{"formula": "dried amorphous SiO2, with strained, exposed Si and 1.4 free OH per nm²", "case": "C atom (in C4H10O3P; bonded to 2 H, C and P) of reacted BuPO3H2 (split into C4H10O3P (on Si) and H (on O)), coverage 0.69 per nm²", "xc": "r²SCAN+rVV10", "remark": "one small patch, and a learned potential made the glass; the surface is metastable, as it has a lower form; other products may be lower", "bond length C-H [Å]": 1.09, "bond length C-C [Å]": 1.53, "bond length C-P [Å]": 1.78, "height above the adsorbate-free surface's top heavy atom [Å]": 2.5}
{"formula": "H-terminated Si(100)-(2×1) (one H per dimer atom)", "case": "C atom (in C5H13O2Si; bonded to 2 H, C and Si) of the adsorbed product of the step Si-H* + Si(nPr)(OMe)3 → Si-Si(nPr)(OMe)2* + MeOH, areal coverage of 0.85 per square nanometer", "xc": "r²SCAN+rVV10", "remark": "the product may have lower forms", "bond length C-H [Å]": 1.10, "bond length C-C [Å]": 1.53, "bond length C-Si [Å]": 1.86, "height above the adsorbate-free surface's top heavy atom [Å]": 3.5}
{"formula": "Ru(0001) slab with an ordered (2×2) overlayer of O adatoms in threefold hcp positions (¼ monolayer)", "case": "C atom (bonded to H, 2 C and Ru; one of 5 alike) of intact adsorbed RuCpEt(CO)2, areal coverage of 0.99 per square nanometer", "xc": "r²SCAN+rVV10", "remark": "at best metastable, as a reacted form is lower", "bond length C-H [Å]": 1.08, "shortest bond length C-C [Å]": 1.41, "longest bond length C-C [Å]": 1.44, "bond length C-Ru [Å]": 2.26, "height above the adsorbate-free surface's top heavy atom [Å]": 3.2}
{"formula": "bare Mo(110)", "case": "C atom (bonded to H, N and C, and to Mo of the surface; one of 2 alike) of intact adsorbed 1,3-dimethylimidazol-2-ylidene, coverage 0.89 per nm²", "xc": "r²SCAN+rVV10", "bond length C-H [Å]": 1.08, "bond length C-N [Å]": 1.45, "bond length C-C [Å]": 1.46, "bond length C-Mo (to the surface) [Å]": 2.37, "height above the adsorbate-free surface's top heavy atom [Å]": 2.2}